Simulation summary

| Compound | Space group | System | Method | Remark | Result |
|---|---|---|---|---|---|
| amorphous InGaZnO4 with a low mass density of 4.75 g cm⁻³ | - | Zn atom (bonded to 4 O; to 3 O without the defect; 2.45 Å from the defect) at interstitial H (charge -1; as a hydroxyl; nearest metals Zn at 2.4 Å, In at 2.7 Å, Ga at 3.0 Å, Zn at 3.4 Å and Zn at 4.0 Å) | r2SCAN | not checked against measurements; a learned potential made the glass; metals trap two of the electrons, and in HSE06 such forms are almost never as stable as charge +1; includes a lasting rearrangement of the glass; without the cell's charged background, about 0.2 eV higher per unit of positive charge; with the core hole its sign may differ | initial-state contribution to the Zn 1s binding energy shift from the average over Zn atoms in the defect-free film 0.29 eV; Zn 1s binding energy shift without final-state effects, relative to the same atom in the absence of the defect -0.24 eV |
| a free-standing (001) film of 2 cation layers cut from monoclinic (P21/c) HfO2 | - | with 2 H2O taken up on each face per 26 Å² cell | PBEsol on r2SCAN+rVV10 geometries | the same calculation in r2SCAN+rVV10 missed its lab check | E_surf (mean of both faces, relative to the crystal and free H2O at 0 K) -0.14 J m-2; average adsorption energy E_ads per H2O molecule, referenced to the clean slab (negative if favourable) -1.683 eV |
| aqueous cleavage of the Si-H bond of Si(SiH3)(CH3)(OH)-H (a cluster model of silicon with carbon) by water | - | 3 additional explicit water molecules, pure water, associative mechanism | ωB97M-V/SMD//B3LYP-D4 | this method missed its lab check | effective activation Gibbs energy at 25 °C (maximum rise above the lowest preceding minimum, reactants included) 120.1 kJ/mol; base-10 logarithm of the per-bond Eyring rate (s⁻¹) in neat water at 25 °C -8.2 |
| SF4 adsorbed on bare RuAl(110) | - | coverage 1.00 per nm², reacted: split into SF (on Ru), F (on Al) and 2 × F (on Al and Ru), 3 S-F bonds opened | vdW-DF2 | the same calculation in r2SCAN+rVV10 missed its lab check; other products may be lower | ΔE_ads, reactive, from the gas phase (exothermic < 0) -6.76 eV |
| amorphous indium gallium zinc oxide with an atomic ratio of In:Ga:Zn = 2:1:2 | - | Ga atom (with a share of the trapped electrons; neighbours O at 1.86, 1.90, 1.91 and 1.99 Å; nearest metal In at 2.65 Å; 2.7 Å from the defect) at interstitial H (charge -1; as a hydroxyl; nearest metals Zn at 2.3 Å, In at 2.5 Å, Zn at 2.5 Å, In at 2.6 Å and Ga at 2.7 Å) | LAK ΔSCF on r2SCAN geometries | not checked against measurements; a learned potential made the glass; it may ionize in a larger cell; metals trap two of the electrons, and in HSE06 such forms are almost never as stable as charge +1; includes a lasting rearrangement of the glass; without the cell's charged background, about 0.2 eV higher per unit of positive charge | Ga 2p binding energy relative to the average for gallium in the defect-free film -0.80 eV |
| Rh2Si | Pnma | random distribution of silicon vacancies, 6.2 defects per 100 lattice sites, i.e. 19% of the Si sublattice, static lattice, directionally averaged | r2SCAN + Kubo-Greenwood on PBEsol geometries | not checked against measurements; may be somewhat high, as the method gives the perfect crystal a resistivity too; the perfect host distorts too | ρ_0 85.9 μΩ·cm; residual electrical resistivity normalized by defect concentration 14 μΩ cm per % of sites |
| dried amorphous SiO2, with strained, exposed Si and 1.4 free OH per nm² | - | reaction PCl3 → PCl2* + Cl* (opening one of the surface's Si-O bonds), 1.45 nm² cell, gas at 10 Pa | transition-state theory on ωB97M-V//r2SCAN+rVV10 | r2SCAN+rVV10 missed its lab check on sticking probabilities; one patch of a glass that a learned potential made; the product can fall back, so it assumes a further step that takes 1 s; the slab has a lower form | log10 of the net turnover frequency in s⁻¹ at 150 °C, neglecting competing reactions -1.3; log10 of the net turnover frequency in s⁻¹ at 250 °C, neglecting competing reactions -1.2; log10 of the net turnover frequency in s⁻¹ at 350 °C, neglecting competing reactions -1.3; log10 of the net turnover frequency in s⁻¹ at 450 °C, neglecting competing reactions -2.6 |
| the reaction CCHCHC(C)O* → CHCHC* + CCO* on Rh(211) | - | - | rev-vdW-DF2 | - | breaking C–C bond length in the transition state 1.96 Å; modulus of the imaginary harmonic frequency of the transition structure on a rigid slab 340 1/cm; net Bader charge of the adsorbate at the transition state -0.90 e; E_ZPE(TS) − E_ZPE(IS) -0.08 eV |
| bare Cu2O(111) | - | ordered monolayer of the phosphonic acid C11H26NO3P (R-PO(OH)2 → RPO3H* + H*, R = 11-aminoundecyl, H* on a surface anion), 4.84 molecules per nm², 3 per cell | BEEF-vdW on rev-vdW-DF2 geometries | not checked against measurements; a non-stoichiometric surface may be more stable; not every molecule is bonded to the surface; protons moved, so the layer isn't quite the equation's product; includes a rearrangement of the surface | SAM formation energy per molecule vs the unfunctionalized surface and gas-phase precursor (negative if exothermic) -2.18 eV |
| TiN | Fm-3m | freestanding 2.33-nm-thick (100)-oriented thin film, 11-layer slab | RPBE on rescaled r2SCAN geometries | this method missed its lab check on elements' work functions | work function Φ 2.77 eV |
| SO2 adsorbed on hydroxylated monoclinic ZrO2(-111), with 4.5 bridging OH per nm² | - | coverage 0.75 per nm², intact | r2SCAN+rVV10 | a bond of the surface opens | closest bonding distance of adsorbate O to surface Zr 2.24 Å; closest bonding distance of adsorbate S to surface O 1.62 Å; largest adsorption-induced change in S-O bond length 0.084 Å |
| Rh(CO)2⁻ + CO⁺ ion-pair channel of gas-phase Rh(CO)3 under electron impact | - | - | ωB97M-V//ωB97X-D3(BJ) | not checked against measurements; unsure, as CCSD(T) disagrees | thermodynamic energy threshold E_thr at 0 K 13.65 eV |
| NH2N* → NH2* + N* on Ru(0001) | - | - | optB88-vdW//rev-vdW-DF2 | not checked against measurements | surface reaction energy ΔE, each adsorbate in its own cell -1.62 eV |
| Cu | Fm-3m | interstitial boron atom paired with a substitutional chlorine atom on the copper site, 108 atoms in the defect-free supercell | RPBE on rescaled r2SCAN geometries | not checked against measurements; the lone B has another site of nearly the same energy | maximum binding energy among the configurations examined (attraction positive) 0.129 eV |
| reaction MoCp(CO)2(NO)* → MoCp(CO)(NO)* + CO* on Mo(110) precovered with 1.7 (Cp) per nm² | - | supercell area of 1.75 nm² | RPBE//rev-vdW-DF2 | the clean surface's value is doubtful | change in transition-state energy from the clean surface, with both energies relative to the gas -0.02 eV |
| amorphous Si3N4 with surface densities of 4.3 NH2 and 4.3 NH per nm² | - | reaction N-[C6H12BO2]* + MoO2Cl2 → N-MoOCl2(O[C6H12BO2])* at a full inhibitor layer of pinacolborane (bound by HBpin + H* → BC6H12O2* + H2; 1.7 per nm²), less one molecule per cell,, 1.16 nm² surface unit cell, gas-phase pressure of 10 Pa | transition-state theory on r2SCAN+rVV10 | not checked against measurements; its edge-sharing tetrahedra may be unusually reactive; one patch of a glass that a learned potential made; the product can fall back, so it assumes a further step that takes 1 s; the slab has a lower form; with estimated vibrations | log10 of the net turnover frequency in s⁻¹ at 250 °C, neglecting competing reactions -8.3; log10 of the net turnover frequency in s⁻¹ at 400 °C, neglecting competing reactions -5.7; log10 of the net turnover frequency in s⁻¹ at 550 °C, neglecting competing reactions -6.2 |